{"compound": "a free-standing (001) film of 6 cation layers cut from monoclinic (P21/c) ZrO2", "system": "2×1 cell, bare, doped with 1 Si for Zr per 54 Å² cell, dopants in the second cation layer", "method": "one-shot HSE06 on r2SCAN+rVV10 orbitals and geometries", "remark": "the same calculation in r2SCAN+rVV10 missed its lab check; the doped film is only metastable with the dopants in the middle", "seg. energy vs. mid-slab position (negative = favourable) [eV per Si]": -0.572}
{"compound": "a free-standing (101) film of 6 cation layers cut from tetragonal (P42/nmc) HfO2", "system": "indexed on a 3.6 × 3.6 × 5.2 Å cell, with 2 H2O taken up on each face, doped with 1 Si for Hf per 45 Å² cell, dopants in the outermost cation layer at the face with the lower vacuum level before doping", "method": "PBEsol on r2SCAN+rVV10 geometries", "remark": "the same calculation in r2SCAN+rVV10 missed its lab check; includes the doped film's leaving its phase", "seg. energy vs. mid-slab position (negative = favourable) [eV per Si]": -0.585}